{"compound": "ordered PbS0.4Se0.2Te0.4", "space_group": "C2/m", "system": "neutral Se on the Pb site (Se_Pb) (next to 2 S, 1 Se and 3 Te), supercell of 30 atoms", "method": "HSE", "calculated maximum bandgap in the neighbourhood of the Fermi energy [eV]": 0.718, "calculated E_LUMO − E_HOMO [eV]": 0.718}
{"compound": "Ba4Mg2AsO5", "space_group": "P1", "system": "middle pair", "method": "HISS", "calculated maximum bandgap in the neighbourhood of the Fermi energy [eV]": 2.257, "calculated E_LUMO − E_HOMO [eV]": 2.257}
{"compound": "KTlO2", "space_group": "R-3m", "system": "O-site S (S_O), 1-in-26 replacement", "method": "HLE16", "calculated maximum bandgap in the neighbourhood of the Fermi energy [eV]": 1.759, "calculated E_LUMO − E_HOMO [eV]": 1.759}
{"compound": "Cu2MnSiS4", "space_group": "I-42m", "system": "Ga substituting for Si, 1 in 5", "method": "HSE", "calculated maximum bandgap in the neighbourhood of the Fermi energy [eV]": 2.239, "calculated E_LUMO − E_HOMO [eV]": 0.000, "total spin magnetic moment of the cell [μB]": 24, "highest spin magnetic moment among all atomic sites [μB]": 4.463}
{"compound": "Pb3Zn3V2TeO14", "space_group": "P321", "method": "HSE", "calculated maximum bandgap in the neighbourhood of the Fermi energy [eV]": 4.415, "calculated E_LUMO − E_HOMO [eV]": 4.415, "observed": "band gap 3.68 eV (trigonal)"}
{"compound": "SnPtS3Se", "space_group": "C2/m", "method": "SCAN+rVV10", "calculated maximum bandgap in the neighbourhood of the Fermi energy [eV]": 0.946, "calculated E_LUMO − E_HOMO [eV]": 0.946}
{"compound": "K2FeC4O4", "space_group": "Fddd", "system": "Fe-site Re (Re_Fe), 1-in-4 replacement", "method": "GW (G₀W₀@r2SCAN)", "calculated maximum bandgap in the neighbourhood of the Fermi energy [eV]": 2.239, "calculated E_LUMO − E_HOMO [eV]": 2.068}
{"compound": "ordered In0.25Ga0.25Al0.5P", "space_group": "P222_1", "system": "neutral P vacancy (V_P) (next to 2 Al, 1 Ga and 1 In), supercell of 32 atoms", "method": "HSE", "calculated maximum bandgap in the neighbourhood of the Fermi energy [eV]": 1.025, "calculated E_LUMO − E_HOMO [eV]": 0.000}
{"compound": "MgSnSi2O6", "space_group": "C2/c", "system": "neutral Mg on the Sn site (Mg_Sn), supercell of 60 atoms", "method": "r²SCAN", "calculated maximum bandgap in the neighbourhood of the Fermi energy [eV]": 3.679, "calculated E_LUMO − E_HOMO [eV]": 3.679}
{"compound": "Mg2TaN3", "space_group": "C2/c", "method": "DD-PBE0", "calculated maximum bandgap in the neighbourhood of the Fermi energy [eV]": 2.836, "calculated E_LUMO − E_HOMO [eV]": 2.836}
{"compound": "BaNiO2", "space_group": "Cmcm", "system": "Ni-site In (In_Ni), 1-in-8 replacement", "method": "HSE", "remark": "doubtful", "calculated maximum bandgap in the neighbourhood of the Fermi energy [eV]": 1.526}
{"compound": "In2GaAs2Sb", "space_group": "I-4m2", "system": "In-site Hf (Hf_In), 1-in-10 replacement", "method": "HSE", "calculated maximum bandgap in the neighbourhood of the Fermi energy [eV]": 0.635, "calculated E_LUMO − E_HOMO [eV]": 0.000}
{"compound": "chalcopyrite copper gallium sulfide", "space_group": "I-42d", "system": "Ga-site Se (Se_Ga), doped with 25% selenium", "method": "HSE", "calculated maximum bandgap in the neighbourhood of the Fermi energy [eV]": 1.357, "calculated E_LUMO − E_HOMO [eV]": 0.000, "observed": "undoped CuGaS2 (chalcopyrite, I-42d): band gap 2.5 eV"}
{"compound": "SrCu2B2O6", "space_group": "I4/mcm", "method": "HSE", "remark": "not the ground state; doubtful", "calculated maximum bandgap in the neighbourhood of the Fermi energy [eV]": 3.357}
{"compound": "ordered In0.6Al0.4Sb", "space_group": "Cm", "method": "r2SCAN50+SOC", "calculated maximum bandgap in the neighbourhood of the Fermi energy [eV]": 2.801, "calculated E_LUMO − E_HOMO [eV]": 2.801}
{"compound": "ordered Ga0.625Al0.375P", "space_group": "Pmm2", "system": "neutral native P interstitial (P_i), supercell of 32 atoms", "method": "HSE", "calculated maximum bandgap in the neighbourhood of the Fermi energy [eV]": 0.748, "calculated E_LUMO − E_HOMO [eV]": 0.000}
{"compound": "SrBiO3", "space_group": "R3", "system": "neutral Sr vacancy (V_Sr) (site 2 of 2), supercell of 30 atoms", "method": "DD-r2SCANH", "remark": "doubtful: the moment doesn't fit the electron count, so bands are partly filled on this k-mesh", "calculated maximum bandgap in the neighbourhood of the Fermi energy [eV]": 1.184, "calculated E_LUMO − E_HOMO [eV]": 0.000, "total spin magnetic moment of the cell [μB]": 1, "highest spin magnetic moment among all atomic sites [μB]": 0.152}
{"compound": "BaAgSbSe3", "space_group": "P2_1/m", "system": "Sb-site Mg (Mg_Sb), 1-in-4 replacement", "method": "TASK", "calculated maximum bandgap in the neighbourhood of the Fermi energy [eV]": 1.716, "calculated E_LUMO − E_HOMO [eV]": 0.000}
{"compound": "Bi4V2O11", "space_group": "P-1", "system": "neutral O vacancy (site 4 of 6), 34-atom cell", "method": "Hartree-Fock", "calculated maximum bandgap in the neighbourhood of the Fermi energy [eV]": 9.682, "calculated E_LUMO − E_HOMO [eV]": 9.682}
{"compound": "SrB2MnO6", "space_group": "R-3", "method": "GW (G₀W₀@HSE06)", "calculated maximum bandgap in the neighbourhood of the Fermi energy [eV]": 4.569, "calculated E_LUMO − E_HOMO [eV]": 4.569}
{"compound": "AgCd2AlSe4", "space_group": "I-42m", "system": "neutral Kr in an interstitial position (Kr_i), supercell of 32 atoms", "method": "HSEsol", "calculated maximum bandgap in the neighbourhood of the Fermi energy [eV]": 1.276, "calculated E_LUMO − E_HOMO [eV]": 1.276}
{"compound": "Rb2SeCl6", "space_group": "Fm-3m", "system": "Se-site S (S_Se), 1-in-4 replacement", "method": "HSE", "calculated maximum bandgap in the neighbourhood of the Fermi energy [eV]": 3.044, "calculated E_LUMO − E_HOMO [eV]": 3.044}
{"compound": "Ta2GeO6", "space_group": "Cc", "method": "HSE", "calculated maximum bandgap in the neighbourhood of the Fermi energy [eV]": 3.333, "calculated E_LUMO − E_HOMO [eV]": 3.333}
{"compound": "AlB4P3As2", "space_group": "R3m", "system": "As-site N (N_As) (4-fold site), 1-in-14 replacement", "method": "HISS", "calculated maximum bandgap in the neighbourhood of the Fermi energy [eV]": 1.069, "calculated E_LUMO − E_HOMO [eV]": 1.069}